First-principles data

LiScNiSn (F$\bar{4}$3m) by HSE06 hybrid DFT (remark: doubtful: it includes the strain energy of another functional's geometry) -> enthalpy of formation -0.68 eV/atom
TaNbV$_{3}$ (Cm) by r2SCAN meta-GGA -> D(E) averaged from about 0.2 eV below to about 0.2 eV above E$_{F}$ 1.470 states/eV per atom
Co$_{2}$AlGe (P4/mmm), on the lattice of Co2AlSi by optB88-vdW -> D(E) averaged from about 0.2 eV below to about 0.2 eV above E$_{F}$ 0.408 states/eV per atom, avg. Fermi velocity v$_{F}$ 4.319 10⁵ m/s, spin polarization near the Fermi level 13.63 %, largest on-site spin moment 0.596 μ_B
InAu2Sb (Pm), +0.75% uniaxial strain along [010] by HSE06 hybrid DFT (remark: doubtful: it relaxed to a cell whose proportions differ from the given one's by over 8%) -> D(E) averaged from about 0.2 eV below to about 0.2 eV above E$_{F}$ 0.331 states/eV per atom, avg. Fermi velocity v$_{F}$ 10.14 10⁵ m/s, strain energy per atom 0.149 meV atom⁻¹, σ$_{uniaxial}$ (tensile > 0) 0.281 GPa
Ti3ZnAl2 (P4/mmm) by HSE06 hybrid DFT -> D(E) averaged from about 0.2 eV below to about 0.2 eV above E$_{F}$ 0.527 states/eV per atom, VRH shear modulus G 81.51 GPa, VRH-averaged elastic modulus E 198.7 GPa, second-order elastic constant C$_{11}$ 224.6 GPa, second-order elastic constant C$_{12}$ 58.02 GPa, second-order elastic constant C$_{13}$ 75.91 GPa
calcium silicon nitride (CaSiN$_{2}$) (I$\bar{4}$2d) by r2SCAN meta-GGA -> theoretical bandgap 4.48 eV [observed: CaSiN2 (orthorhombic, Pbca): optical gap = 4.16 eV (powder, diffuse reflection spectrum)]
RhCuTe$_{4}$ (P2/m) by HSE06 hybrid DFT -> enthalpy of formation -0.35 eV/atom
Cu$_{2}$HgGeS$_{2}$Se$_{2}$ (C2) by r2SCAN+rVV10 -> volume per atom 21.2 A^3/atom
GaAl5P5As (Cm), +2% biaxial strain in the (001) plane by PET-OMAD-S (machine-learned potential) -> volume per atom 21.4 A^3/atom
In$_{6}$Bi$_{2}$SbTe$_{2}$Se (Cm) by PET-MAD-S 1.6 (machine-learned potential) -> highest Γ-point phonon frequency of the simulation cell 136.9 cm-1
Cr$_{3}$MnAl$_{2}$ (P4mm), on the lattice of Cr3MnGa2 by DFT (PBEsol) -> softest optical mode frequency at q = 0 (negative if unstable) 164.9 cm-1
Bi4P2S3 (P-3m1) by sX-LDA -> theoretical bandgap 0.75 eV
Y$_{3}$H$_{3}$I$_{2}$ClBr$_{3}$ (Cm), on the lattice of Ac3H3I2ClBr3 by r2SCAN+D3(BJ) -> theoretical smallest valence-to-conduction band gap at the same k-point 3.706 eV
IrAsO$_{4}$ (I4$_{1}$md) by BLYP+U -> magnetic moment 0.04 μB per atom
MgAl$_{2}$GeN$_{4}$ (I$\bar{4}$2m) by DFT (PBEsol) -> ε(0) 8.8
BaCaAgAu$_{2}$ (I$\bar{4}$m2) by r2SCAN meta-GGA -> volumetric mass density 8.376 g cm⁻³, avg. NN distance r$_{NN}$ 3.020 Å, lattice parameter a 4.437 Å, unit cell dimension c 13.68 Å, average of the 8 shortest interatomic distances from the Ag site 3.062 Å